Computed values

[r2SCAN meta-GGA] rhombohedral RbBaTiNbO6 in R3m: maximum thickness-extensional electromechanical coupling k_t² = 53.6 %, maximum longitudinal piezoelectric stress coefficient = 5.76 C m⁻², piezoelectric voltage coefficient g33 along the direction of its maximum = 172.9 mV m/N, hydrostatic piezoelectric coefficient dh = 23.8 pC/N, minimum principal strain per unit electric field along the polar axis = 5.8 pC/N, max. thickness-shear k² = 96.4 %
[r2SCAN meta-GGA] tetragonal CaGeN2 in P4_12_12: maximum thickness-extensional electromechanical coupling k_t² = 0.0 %, maximum longitudinal piezoelectric strain coefficient = 0.0 pC/N, maximum longitudinal piezoelectric stress coefficient = 0.00 C m⁻², largest transverse piezoelectric stress coefficient e31,f of a film clamped in plane = 0.19 C m⁻², piezoelectric voltage coefficient g33 along the direction of its maximum = 0.0 mV m/N, highest thin-film figure of merit for energy harvesting (e31,f²/ε) = 0.3 GPa
[r2SCAN meta-GGA] orthorhombic Be2Ga2O5 in Ima2: maximum thickness-extensional electromechanical coupling k_t² = 6.7 %, maximum longitudinal piezoelectric strain coefficient = 16.7 pC/N, maximum longitudinal piezoelectric stress coefficient = 1.61 C m⁻², largest transverse piezoelectric stress coefficient e31,f of a film clamped in plane = 2.22 C m⁻², piezoelectric voltage coefficient g33 along the direction of its maximum = 101.8 mV m/N, highest thin-film figure of merit for energy harvesting (e31,f²/ε) = 38.2 GPa
[r2SCAN meta-GGA] wurtzite LiF in P63mc: maximum thickness-extensional electromechanical coupling k_t² = 25.0 %, maximum longitudinal piezoelectric strain coefficient = 31.3 pC/N, maximum longitudinal piezoelectric stress coefficient = 0.98 C m⁻², largest transverse piezoelectric stress coefficient e31,f of a film clamped in plane = 1.04 C m⁻², piezoelectric voltage coefficient g33 along the direction of its maximum = 377.6 mV m/N, highest thin-film figure of merit for energy harvesting (e31,f²/ε) = 19.8 GPa
[r2SCAN meta-GGA] monoclinic Li2HfWN4 in Pc: maximum thickness-extensional electromechanical coupling k_t² = 23.3 %, maximum longitudinal piezoelectric strain coefficient = 22.4 pC/N, maximum longitudinal piezoelectric stress coefficient = 3.05 C m⁻², largest transverse piezoelectric stress coefficient e31,f of a film clamped in plane = 1.57 C m⁻², piezoelectric voltage coefficient g33 along the direction of its maximum = 95.4 mV m/N, highest thin-film figure of merit for energy harvesting (e31,f²/ε) = 15.1 GPa
[a symmetry test for piezoelectricity] rhombohedral LiAl2O4H in R-3m: maximum thickness-extensional electromechanical coupling k_t² = 0.0 %, maximum longitudinal piezoelectric strain coefficient = 0.0 pC/N, magnitude of the longitudinal piezoelectric coefficient d33 along c = 0.0 pC/N, maximum longitudinal piezoelectric stress coefficient = 0.00 C m⁻², largest transverse piezoelectric stress coefficient e31,f of a film clamped in plane = 0.00 C m⁻², piezoelectric voltage coefficient g33 along the direction of its maximum = 0.0 mV m/N
[r2SCAN meta-GGA] ScAlN2 in Pna21: maximum thickness-extensional electromechanical coupling k_t² = 29.3 %, maximum longitudinal piezoelectric strain coefficient = 47.4 pC/N, maximum longitudinal piezoelectric stress coefficient = 3.03 C m⁻², largest transverse piezoelectric stress coefficient e31,f of a film clamped in plane = 3.58 C m⁻², piezoelectric voltage coefficient g33 along the direction of its maximum = 154.0 mV m/N, highest thin-film figure of merit for energy harvesting (e31,f²/ε) = 66.1 GPa
[r2SCAN meta-GGA] trigonal Al2Ti3Si2O13 in P312: maximum thickness-extensional electromechanical coupling k_t² = 0.0 %, maximum longitudinal piezoelectric strain coefficient = 0.5 pC/N, maximum longitudinal piezoelectric stress coefficient = 0.11 C m⁻², largest transverse piezoelectric stress coefficient e31,f of a film clamped in plane = 0.17 C m⁻², piezoelectric voltage coefficient g33 along the direction of its maximum = 1.7 mV m/N, highest thin-film figure of merit for energy harvesting (e31,f²/ε) = 0.1 GPa
[r2SCAN+rVV10] orthorhombic Mg2TeS in Pna2_1: maximum thickness-extensional electromechanical coupling k_t² = 4.5 %, maximum longitudinal piezoelectric strain coefficient = 11.5 pC/N, maximum longitudinal piezoelectric stress coefficient = 0.49 C m⁻², largest transverse piezoelectric stress coefficient e31,f of a film clamped in plane = 0.45 C m⁻², piezoelectric voltage coefficient g33 along the direction of its maximum = 151.2 mV m/N, highest thin-film figure of merit for energy harvesting (e31,f²/ε) = 2.8 GPa
[r2SCAN meta-GGA] orthorhombic RbNa2PO4 in Pna2_1: maximum thickness-extensional electromechanical coupling k_t² = 2.2 %, maximum longitudinal piezoelectric strain coefficient = 9.8 pC/N, maximum longitudinal piezoelectric stress coefficient = 0.32 C m⁻², largest transverse piezoelectric stress coefficient e31,f of a film clamped in plane = 0.50 C m⁻², piezoelectric voltage coefficient g33 along the direction of its maximum = 158.5 mV m/N, highest thin-film figure of merit for energy harvesting (e31,f²/ε) = 4.4 GPa
[r2SCAN meta-GGA] monoclinic La4Ga6O15 in Cm: maximum thickness-extensional electromechanical coupling k_t² = 3.0 %, maximum longitudinal piezoelectric strain coefficient = 6.7 pC/N, maximum longitudinal piezoelectric stress coefficient = 0.91 C m⁻², largest transverse piezoelectric stress coefficient e31,f of a film clamped in plane = 1.57 C m⁻², piezoelectric voltage coefficient g33 along the direction of its maximum = 44.1 mV m/N, highest thin-film figure of merit for energy harvesting (e31,f²/ε) = 12.2 GPa
[r2SCAN meta-GGA] tetragonal PbTiO3 in P4mm: maximum thickness-extensional electromechanical coupling k_t² = 50.2 %, maximum longitudinal piezoelectric strain coefficient = 105.3 pC/N, maximum longitudinal piezoelectric stress coefficient = 3.67 C m⁻², largest transverse piezoelectric stress coefficient e31,f of a film clamped in plane = 2.62 C m⁻², piezoelectric voltage coefficient g33 along the direction of its maximum = 282.7 mV m/N, highest thin-film figure of merit for energy harvesting (e31,f²/ε) = 18.6 GPa
[r2SCAN meta-GGA] Y2Bi2O7 in P21: maximum thickness-extensional electromechanical coupling k_t² = 7.3 %, maximum longitudinal piezoelectric strain coefficient = 11.4 pC/N, maximum longitudinal piezoelectric stress coefficient = 1.80 C m⁻², largest transverse piezoelectric stress coefficient e31,f of a film clamped in plane = 0.80 C m⁻², piezoelectric voltage coefficient g33 along the direction of its maximum = 48.1 mV m/N, highest thin-film figure of merit for energy harvesting (e31,f²/ε) = 3.3 GPa
[r2SCAN meta-GGA] orthorhombic SrGaAsTe in Cmc2_1: maximum thickness-extensional electromechanical coupling k_t² = 5.4 %, maximum longitudinal piezoelectric strain coefficient = 15.3 pC/N, maximum longitudinal piezoelectric stress coefficient = 0.62 C m⁻², largest transverse piezoelectric stress coefficient e31,f of a film clamped in plane = 0.34 C m⁻², piezoelectric voltage coefficient g33 along the direction of its maximum = 101.0 mV m/N, highest thin-film figure of merit for energy harvesting (e31,f²/ε) = 0.8 GPa
[r2SCAN meta-GGA] orthorhombic LiYMgWN4 in Pna2_1: maximum thickness-extensional electromechanical coupling k_t² = 39.7 %, maximum longitudinal piezoelectric strain coefficient = 204.3 pC/N, maximum longitudinal piezoelectric stress coefficient = 2.27 C m⁻², largest transverse piezoelectric stress coefficient e31,f of a film clamped in plane = 3.74 C m⁻², piezoelectric voltage coefficient g33 along the direction of its maximum = 331.3 mV m/N, highest thin-film figure of merit for energy harvesting (e31,f²/ε) = 56.8 GPa
[r2SCAN meta-GGA] orthorhombic Ba2Zn5O7 in Cmc2_1: maximum thickness-extensional electromechanical coupling k_t² = 0.4 %, maximum longitudinal piezoelectric strain coefficient = 2.8 pC/N, maximum longitudinal piezoelectric stress coefficient = 0.27 C m⁻², largest transverse piezoelectric stress coefficient e31,f of a film clamped in plane = 0.45 C m⁻², piezoelectric voltage coefficient g33 along the direction of its maximum = 25.7 mV m/N, highest thin-film figure of merit for energy harvesting (e31,f²/ε) = 1.4 GPa